Computed values

DFT-PBEsol predicts that tetragonal ordered Hf0.75Zr0.25O2 (space group I-42m) (+1% strain applied along the [001] axis) has a mean transverse normal strain of -0.111 %.
DFT-PBEsol predicts that rhombohedral sodium metaniobate (NaNbO3) (space group R3m) (+1.6% strain applied along the [0001] axis) has a mean transverse normal strain of -0.426 %.